Computed values

formula & space group & functional & lightness in the CIE L*a*b* color space & color coordinate a* & CIELAB b* (+ yellow, − blue) & chroma C* \\
\hline
LaNiRhGaSb & P4/nmm & r²SCAN & 74 & 3 & 4 & 5 \\
Ir$_2$Y$_2$Zn$_{15}$ & R$\bar{3}$m & r²SCAN & 82 & 2 & 6 & 6 \\
Ir$_2$LaZn$_5$ & Immm & r²SCAN & 83 & 0.00 & 6 & 6 \\
CaYbSbI & R3m & r2SCAN+rVV10 & 60 & -2 & 0.00 & 2 \\
Ba$_3$Cu$_2$Sb$_4$ & C2/m & r2SCAN+rVV10 & 66 & -2 & -1 & 2 \\
CFeNiY$_2$ & P4/mmm & r²SCAN & 75 & -2 & 6 & 6 \\
Ag$_3$Ge$_4$InSr$_2$ & P$\bar{4}$m2 & r²SCAN & 74 & -1 & -1 & 2 \\
Pu2BrF4 & R-3m & r2SCAN+U & 40 & 1 & -3 & 3 \\
AuSb$_4$Te$_7$ & P$\bar{3}$m1 & r2SCAN+rVV10 & 86 & 0.00 & -4 & 4 \\
Au$_3$Ba$_2$Pt & Pmm2 & r²SCAN & 68 & 1 & -2 & 2 \\
Cu$_2$NiSc$_4$Zn & R$\bar{3}$m & r²SCAN & 69 & 0.00 & 3 & 3 \\
Au$_4$Sr & I4/mmm & r²SCAN & 82 & -7 & 6 & 10 \\
GaMn$_2$Nb & P4/mmm & r²SCAN & 77 & 2 & -1 & 2 \\
Ga$_2$MgPd$_5$ & I4/mmm & r²SCAN & 85 & -3 & 6 & 6 \\
CsCl-type LiHg & Pm-3m & r²SCAN & 89 & 1 & -3 & 3 \\
Nb5Ir4Ga & P4/mmm & r²SCAN & 80 & -2 & -1 & 2 \\
AgCuRh & P4/nmm & r²SCAN & 87 & 2 & 3 & 3 \\
Fe$_5$Hf$_4$Sc & P4/mmm & r²SCAN & 76 & 3 & 0.00 & 3 \\
TaNb6In & Pm-3 & r²SCAN & 83 & 0.00 & 3 & 3 \\
Pt$_3$Tc & I4/mmm & r²SCAN & 88 & 2 & 3 & 3 \\
FeNi$_2$Ti$_3$ & P4/mmm & r²SCAN & 74 & 0.00 & -2 & 2 \\
C14 Laves phase ErOs$_2$ & - & r²SCAN & 83 & 1 & 5 & 5 \\
Au$_6$Cu$_5$Sb & P2/m & r²SCAN & 85 & 1 & 9 & 9 \\
N$_6$Sc$_3$TiZr$_2$ & C2/m & r²SCAN & 63 & 42 & 31 & 53 \\
AuBaPRu & P4/nmm & r²SCAN & 71 & 1 & 10 & 10 \\
Al$_5$CrLa & P4/mmm & r²SCAN & 83 & -2 & 3 & 3 \\
Au$_6$Mg$_5$Pd & Immm & r²SCAN & 90 & -1 & 1 & 2 \\
NiCuZnGa & F-43m & r²SCAN & 66 & 16 & -16 & 23 \\
YMg14Si & Amm2 & r²SCAN & 92 & -1 & 0.00 & 1 \\
Al$_3$GaPd$_4$Y$_2$ & P$\bar{4}$m2 & r²SCAN & 83 & 4 & 16 & 17 \\
Ni$_2$Y & P6/mmm & r²SCAN & 81 & -1 & 1 & 2 \\
NY$_2$ & P$\bar{3}$m1 & r2SCAN+rVV10 & 56 & 3 & 2 & 4 \\